Simulation summary

Within r²SCAN with semicore states, an O atom (bonded to 2 Ga and 1 Zn at 1.83 to 1.93 Å) (the higher in coupling of 2 such) in amorphous ternary oxide containing gallium and zinc in a mole ratio of 2 to 1 (defect-free, quenched sample 8) (remark: such values missed their lab check; a learned potential made the glass) is found to have a quadrupole coupling C_Q of ¹⁷O of 5.29 MHz.

An O atom (bonded to 1 In and 2 Ga; 3.48 Å from the defect) at an O vacancy holding one H (charge -1; as H on metal; the missing O was bonded to 2 In and 1 Ga; nearest metals Ga at 1.6 Å, In at 1.9 Å, In at 2.4 Å, In at 3.1 Å and Ga at 3.1 Å) in amorphous ternary oxide containing indium and gallium in a mole ratio of 2 to 1 was studied in r2SCAN (remark: such values missed their lab check; a learned potential made the glass; metals trap two of the electrons, and in HSE06 such forms are almost never as stable as charge +1), where its quadrupole coupling C_Q of ¹⁷O equals 5.26 MHz and its field-gradient asymmetry η equals 0.51.

Within r²SCAN with semicore states, an O atom (bonded to 2 In and 1 Ga at 1.79 to 2.11 Å) in amorphous ternary oxide containing indium and gallium in a mole ratio of 1 to 2 (defect-free, quenched sample 5) (remark: such values missed their lab check; a learned potential made the glass) is found to have a quadrupole coupling C_Q of ¹⁷O of 3.68 MHz.

An O atom (bonded to 2 In, 1 Ga and 1 Zn; 3.41 Å from the defect) at an O vacancy with one H 2.4 Å away (charge -1; as H on metal; the missing O was bonded to 1 In, 1 Ga and 2 Zn; the metals nearest to the vacant site are In at 1.7 Å, In at 1.9 Å, Ga at 2.5 Å, In at 2.5 Å and In at 3.4 Å) in amorphous oxide with a metal composition of In:Ga:Zn = 3:2:1 was studied in HSE06 on r²SCAN geometries (remark: such values missed their lab check; a learned potential made the glass; it may ionize in a larger cell; metals trap two of the electrons, and in HSE06 such forms are almost never as stable as charge +1), where its quadrupole coupling C_Q of ¹⁷O equals 1.42 MHz.